When the reaction SiHCl$_{2}$(a) → SiCl$_{2}$(a) + H(a) on IrSi(011), Si termination, b < a < c axis convention is calculated with rev-vdW-DF2 (remark: not checked against measurements), the reaction energy with each species adsorbed separately is -0.29 eV.
When a Ga atom (neighbours O at 1.83, 1.84, 2.00, 2.02 and 2.04 Å; nearest metal Ga at 2.80 Å) in amorphous InGaZnO4 of low density (5.24 g/cm³) (defect-free, quenched sample 3) is calculated with HSE06 ΔSCF on r²SCAN geometries (remark: not checked against measurements; a learned potential made the glass), the Ga 2p core-level binding energy shift relative to the Ga average in the defect-free film is 0.25 eV.
When the gas-phase reaction Te(NiPr2)2 → Te(NiPr2) + NiPr2 is calculated with a collision-limit estimate on CCSD(T)//PBE0-D3(BJ) (remark: not checked against measurements), the log10 of the upper-bound first-order rate constant (s⁻¹) in the high-pressure limit at 200 °C is 2.2, the log10 of the upper-bound first-order rate constant (s⁻¹) in the high-pressure limit at 300 °C is 5.5 and the log10 of the upper-bound first-order rate constant (s⁻¹) in the high-pressure limit at 400 °C is 7.7.
When the reaction Sb(CH3)3(g) → Sb(CH3)2* + CH3* (dissociative adsorption; Sb(CH3)2 goes to the In atom and CH3 to the P atom) at the two atoms of one dimer (bare In and bare P) on pristine mixed-dimer-terminated InP(001)-2×4 (2.77 nm² cell) is calculated with RPBE//r²SCAN+rVV10 (remark: not checked against measurements), the pre-reaction adsorption energy, negative when bound is -0.24 eV and the reaction energy relative to the separated reactants is -0.56 eV.
We ran DFT (LDA) on ZrO$_{2}$ (polar orthorhombic Pca2₁) doped with Ga on 6.25% of the cation sublattice and charge-balanced by vacancies on 1.56% of O sites ((001) film at -2% biaxial strain, one quasi-random Zr30Ga2O63 cell, single domain, axis 1 the long one and 3 along the polarization as counted from fluorite) (remark: not checked against measurements) and found that its C$_{44}$ is 71 GPa, its C$_{55}$ is 73 GPa and its C$_{66}$ is 121 GPa.
We ran rev-vdW-DF2 on solid Pd(C8H8NO)2 (C8H8NO has SMILES CC([O-])=Cc1ccccn1) (molecular crystal, space group P21/c, 2 formula units per primitive cell) (remark: this method missed its lab check on differences between like compounds; melting and decomposition are ignored; this method overstates metal-organics' vapor pressures, on average over tenfold; this functional's sublimation energies depend on the pseudopotentials) and found that its log10 vapour pressure (Pa) at 25 °C is -7.3, its log10 vapour pressure (Pa) at 150 °C is 0.2, its log10 vapour pressure (Pa) at 200 °C is 2.0, its log10 vapour pressure (Pa) at 250 °C is 3.5 and its temperature for a sublimation pressure of 1 Torr is 475 K.
We ran r²SCAN+rVV10 on the etch step (*Cl)2(*N)GaCl → the surface without it + GaCl3(g) (GaCl3 leaving; once the site has reacted with 3 Cl2) on clean GaN(10$\bar{1}$0) surface (0.99 nm² cell) and found that its energy of the highest occupied state of the initial slab, referenced to vacuum is -6.01 eV, its energy of the lowest unoccupied state of the initial slab, referenced to vacuum is -4.65 eV, its highest occupied energy level of the slab relative to vacuum after the reaction step and removal of any gaseous product is -5.40 eV and its E$_{LUMO}$ − E$_{vac}$ of the slab (after the step, any gaseous product desorbed) is -3.82 eV.
When the removal of one surface atom as NH3(g) on β-Si3N4(0001) with 6.0 F and 6.0 NH per nm², after adsorbing 0.7 HF per nm² (1.50 nm² cell) is calculated with r²SCAN+rVV10 (remark: not checked against measurements; an upper bound), the energy required for removal at the least strongly held site found, any ligands being taken from the surface is 6.96 eV.
When the gas-phase reaction [SnCl2]2 → 2 SnCl2 is calculated with ωB97M(2)//PBE0-D3(BJ), the ΔH$_{diss}$ at 298 K is 106.9 kJ/mol.
We ran ωB97M-V//ωB97X-D3(BJ) on the gas-phase dissociative electron attachment e⁻ + Se(NMe2) → Se + NMe2⁻ (remark: not checked against measurements) and found that its thermodynamic threshold (T = 0 K) is 1.99 eV.
When the gas-phase reaction CH3NHCH2CH2N(CH3)CH3 → CH3N(CH3)CHCH2 + CH3NH2 is calculated with ωB97M-V//PBE0-D3(BJ) (remark: this method missed its lab check on main-group barriers), the activation enthalpy of an individual reaction step at 298 K is 264.4 kJ/mol.
We ran DFT (r2SCAN) on Nb5B6 (space group Cmmm) (r2SCAN structure, axes a < c < b) and found that its ballistic conductance per unit area across the (111) plane is 0.584 ×10¹⁵ S/m².
We ran HSE06 on r²SCAN geometries on a Ga atom (bonded to 5 O; 3.92 Å from the defect) at interstitial H (charge -1; as H on metal; nearest metals Ga at 1.5 Å, Ga at 2.7 Å, Ga at 2.9 Å, Ga at 3.1 Å and Ga at 3.4 Å) in amorphous Ga2O3 (remark: such values missed their lab check; a learned potential made the glass; usually not the lowest form at this charge) and found that its ⁷¹Ga quadrupole coupling C_Q (eQV_zz/h) is -10.6 MHz.
When a surface Ni atom (bonded to 6 Al and 4 Ni, and to Mo of the adsorbate; 0.1 Å below the adsorbate-free surface's top heavy atom; one of 2 alike) beside reacted Mo(CO)6 (split into C5MoO5 (on Al and Ni) and CO (on Ni)) on bare NiAl(110) (coverage 1.08 per nm²) is calculated with RPBE ΔSCF on r²SCAN+rVV10 geometries (remark: its lab check passed, but had no case like this; other products may be lower), the Ni 2p3/2 binding energy (referenced to the Fermi level, calibrated to one measured line) is 852.58 eV and the binding energy offset of the nickel 2p3/2 photoemission peak from the substrate's own peak is -0.29 eV.
We ran transition-state theory on rev-vdW-DF2//r²SCAN+rVV10 on the etch step (*Ge)(*GeH)(*Si)SiH + HF(g) + HF(g) → (*Ge)(*GeH)(*Si)SiF + HF(g) + H2(g) (HF replacing H, with a second HF as the proton's relay) on Si$_{0.5}$Ge$_{0.5}$(100) (2×1) reconstruction with one H on each atom of the dimers (at a site where one Si atom starts bonded to H at 1.49, Si at 2.36, Ge at 2.40, Ge at 2.45 Å, 1.22 nm² cell) (remark: r2SCAN+rVV10 missed its lab check on barriers; one random arrangement of the alloy) and found that its log10 of the surface reaction rate constant in s⁻¹ at 25 °C, from the adsorbed state is -3.4, its log10 of the surface reaction rate constant in s⁻¹ at 250 °C, from the adsorbed state is 2.9 and its log10 of the surface reaction rate constant in s⁻¹ at 600 °C, from the adsorbed state is 6.2.
We ran scalar-relativistic r²SCAN on the Cr–Hg pair (neutral atoms, isolated) (lowest electronic state found, spin-unrestricted) and found that its number of excess majority-spin electrons at a distance of 0.7 Å is 2, its number of excess majority-spin electrons at a distance of 0.8 Å is 2, its number of excess majority-spin electrons at a distance of 0.9 Å is 2, its number of excess majority-spin electrons at a distance of 1 Å is 2, its number of excess majority-spin electrons at a distance of 1.1 Å is 2 and its number of excess majority-spin electrons at a distance of 1.2 Å is 4.